Simulation summary

| Compound | System | Theory | Remark | Bader partial charge of thallium [e] | net spin moment [μB] |
|---|---|---|---|---|---|
| interstitial Tl atom in porous organosilicate glass (SiCOH) with two methyls per three Si atoms | charge state q = +2, lowest-energy site per supercell, averaged over supercells | r2SCAN | the glass is a bond-switching model | 0.84 | 1 |